Calculated properties

O2 Pd1 [Pnnm] / r2SCAN with spin–orbit coupling (remark: The undoped crystal's own electrons and holes change the coefficient by 10 μV/K or more up to 10²⁰ per cm³ at 600 K and up to 10²¹ at 900 K, and the second set's often at heavier doping and lower temperature too. Those values, of which some even have their sign reversed, hang on the gap, and on giving electrons and holes the same relaxation time. r2SCAN usually makes a gap too narrow. HSE06 gives these bands a gap of 1.41 eV) / thermopower S (undoped, T = 300 K): 107 μV K⁻¹ / thermopower S (undoped, T = 600 K): -40 μV K⁻¹ / thermopower S (undoped, T = 900 K): -81 μV K⁻¹
AgAuP3 [C2/m] / r2SCAN with spin–orbit coupling (remark: The undoped crystal's own electrons and holes change the coefficient by 10 μV/K or more up to 10¹⁸ per cm³ at 300 K, up to 10¹⁹ at 600 K and up to 10²⁰ at 900 K, and the second set's often at heavier doping and lower temperature too. Those values, of which some even have their sign reversed, hang on the gap, and on giving electrons and holes the same relaxation time. r2SCAN usually makes a gap too narrow. HSE06 gives these bands a gap of 0.56 eV) / Seebeck coefficient S of the undoped material at 300 K along the principal axis of lowest conductivity: 237 μV K⁻¹ / Seebeck coefficient S of the undoped material at 600 K along the principal axis of lowest conductivity: 102 μV K⁻¹ / Seebeck coefficient S of the undoped material at 900 K along the principal axis of lowest conductivity: 28 μV K⁻¹
Ag1 In1 Te2 [I$\bar{4}$2d] / r2SCAN with spin–orbit coupling (remark: The undoped crystal's own electrons and holes change the coefficient by 10 μV/K or more up to 10¹⁸ per cm³ at 600 K and up to 10¹⁹ at 900 K, and the second set's often at heavier doping and lower temperature too. Those values, of which some even have their sign reversed, hang on the gap, and on giving electrons and holes the same relaxation time. r2SCAN usually makes a gap too narrow. HSE06 gives these bands a gap of 0.79 eV) / undoped a-axis Seebeck coefficient at 300 K: -541 μV K⁻¹ / undoped a-axis Seebeck coefficient at 600 K: -260 μV K⁻¹ / undoped a-axis Seebeck coefficient at 900 K: -170 μV K⁻¹ / Seebeck coefficient along c at zero doping and T = 300 K: -478 μV K⁻¹ / Seebeck coefficient along c at zero doping and T = 600 K: -254 μV K⁻¹ / Seebeck coefficient along c at zero doping and T = 900 K: -166 μV K⁻¹
Al1 Si1 Te1 [R$\bar{3}$m] / r2SCAN with spin–orbit coupling (remark: The undoped crystal's own electrons and holes change the coefficient by 10 μV/K or more up to 10¹⁸ per cm³ at 900 K, and the second set's often at heavier doping and lower temperature too. Those values hang on the gap, and on giving electrons and holes the same relaxation time. r2SCAN usually makes a gap too narrow. HSE06 gives these bands a gap of 1.44 eV) / thermopower S (undoped, T = 600 K): 192 μV K⁻¹ / thermopower S (undoped, T = 900 K): 71 μV K⁻¹